We ran ωB97M(2) with measured sublimation enthalpies and rev-vdW-DF2's formation energy of the solid on the overall reaction 5 TiI4(g) + 23 SiCl4(g) + 16 H2(g) ⟶ Ti5Si3(s) + 20 SiCl3I(g) + 32 HCl(g) (remark: the same calculation in ωB97M-V missed its lab check) and found that its ΔH(298 K) of reaction is 26.93 eV.

We ran CCSD(T) with measured sublimation enthalpies on the reaction MoO2(acac)2(g) + 3 HCOOH(g) → Mo(s) + 2 CH2CCHC(CH2)OH(g) + 3 CO2(g) + 4 H2O(g) (acac: acetylacetonate) and found that its ΔH(298 K) of reaction is 3.58 eV.

We ran ωB97M(2) with measured sublimation enthalpies on the reaction W(C6H6)2(g) + 12 O3(g) → W(s) + C6H6(g) + 6 CO2(g) + 3 H2(g) + 12 O2(g) (remark: the same calculation in ωB97M-V missed its lab check) and found that its ΔH(298 K) of reaction is -48.83 eV.

We ran ωB97M-V with measured sublimation enthalpies on the reaction Cu(P(CH3)3)Cp(g) + 7/20 H2O(g) → Cu(s) + 19/20 CpH(g) + P(CH3)3(g) + 1/10 CO2(g) + 3/20 CO(g) (remark: this method missed its lab check) and found that its ΔH(298 K) of reaction is 0.00 eV.

We ran CCSD(T) with measured sublimation enthalpies on the reaction Ir(CH2CHCH2)(CO)3(g) + 7/2 H2(g) → Ir(s) + 3 CO(g) + 3 CH4(g) and found that its ΔH(298 K) of reaction is -1.79 eV.

We ran ωB97M-V with measured sublimation enthalpies and rev-vdW-DF2's formation energy of the solid on the overall reaction TiBr4(g) + 8 SiH2I2(g) = TiSi2(s) + 4 SiI4(g) + 2 SiBr2(g) + 8 H2(g) (remark: this method missed its lab check) and found that its ΔH(298 K) of reaction is 1.68 eV.